First-principles data

Crystal; Space group; Functional; Electronic permittivity behind the polarons
Pt3P2S8; No. 164; perturbation theory for the dielectric response (r²SCAN); 6.07
beta-sodium diuranate; -; r2SCAN; 4.03